compound  symmetry  theory  remark  ΔE_mix vs. I4/mmm La₃Cu₂ and I4/mmm La₃Ni₂ [meV/atom]
La6CuNi3  Amm2  r²SCAN  doubtful: the cell and its end members may not have kept one structure  3.419